yttrium orthotantalate (YTaO4) in Cmc2_1 by SOGGA → hole effective mass (harmonic mean over directions) 2.109 m₀
Lu2Si2Se7 in C2/m by PBEsol → hole effective mass (harmonic mean over directions) 0.393 m₀, VRH shear modulus G 20.44 GPa, polycrystalline Young's modulus (Hill) 53.43 GPa, Hill-averaged Poisson ratio 0.307, polycrystalline P-wave velocity 3.680 km s⁻¹
MgCd2SSe2 in P3m1 by LAK → hole effective mass (harmonic mean over directions) 0.643 m₀
LiAgGa2Se3Te in P1 by vdW-DF-cx → hole effective mass (harmonic mean over directions) 0.326 m₀
LiRuAs2O6 in R3 by r²SCAN (remark: not the ground state; doubtful) → hole effective mass (harmonic mean over directions) 3.832 m₀, VRH shear modulus G 14.65 GPa, polycrystalline Young's modulus (Hill) 39.95 GPa, largest local spin magnetic moment μ_spin 1.689 μ_B, Hill-averaged Poisson ratio 0.363
Al3PAsSb in Imm2 by rSCAN → hole effective mass (harmonic mean over directions) 0.268 m₀
LaSH in P6_3/mmc by MVS (remark: doubtful) → hole effective mass (harmonic mean over directions) 1.180 m₀
AgAcPb2Se4 in I4/mmm by TASK → hole effective mass (harmonic mean over directions) 0.355 m₀
BaCaPBr in R-3m by LDA → hole effective mass (harmonic mean over directions) 3.883 m₀
Mg3ZnGe2O8 in R-3m by WC (remark: doubtful) → hole effective mass (harmonic mean over directions) 1.358 m₀
Ba2Ga2TaNbO10 in P-1 by vdW-DF-cx → hole effective mass (harmonic mean over directions) 2.386 m₀
Rb2Mg2SbBi in P4mm by r²SCAN → hole effective mass (harmonic mean over directions) 0.483 m₀
RbKNaSb in P6_3mc by PBEsol → hole effective mass (harmonic mean over directions) 0.686 m₀, VRH shear modulus G 9.11 GPa, polycrystalline Young's modulus (Hill) 22.61 GPa, elastic constant C11 30.35 GPa, elastic constant C12 9.42 GPa
La2Hf2O5Se2 in I4/mmm by r²SCAN → hole effective mass (harmonic mean over directions) 0.583 m₀
Ba2CdGa2O6 in C2/m by BEEF-vdW (remark: doubtful) → hole effective mass (harmonic mean over directions) 1.481 m₀
MgGa2PbN4 in I-42m by r²SCAN → hole effective mass (harmonic mean over directions) 0.291 m₀
Ba2SrCaTa2O9 in P-3m1 by r²SCAN (remark: doubtful) → hole effective mass (harmonic mean over directions) 1.470 m₀
BaY2O4 in Fd-3m by LDA → hole effective mass (harmonic mean over directions) 1.364 m₀
ordered ZnS0.25Te0.75 in Cm by r²SCAN → hole effective mass (harmonic mean over directions) 0.254 m₀
MgHgSn2P4 in I-4 by PBEsol (remark: doubtful: two programs disagree under PBEsol) → hole effective mass (harmonic mean over directions) 0.207 m₀
Ca4AsSe2Cl in I4/mmm by vdW-DF (remark: doubtful) → hole effective mass (harmonic mean over directions) 0.654 m₀
LiZrRuP in F-43m by TASK → hole effective mass (harmonic mean over directions) 0.619 m₀
CdZn4STe4 in Imm2 by PBEsol → hole effective mass (harmonic mean over directions) 0.193 m₀, VRH shear modulus G 23.01 GPa, polycrystalline Young's modulus (Hill) 60.20 GPa, Hill-averaged Poisson ratio 0.308, polycrystalline P-wave velocity 3.845 km s⁻¹, polycrystalline transverse sound velocity 2.025 km s⁻¹
K2CaGe2S4 in C2/m by AM05 (remark: doubtful) → hole effective mass (harmonic mean over directions) 0.596 m₀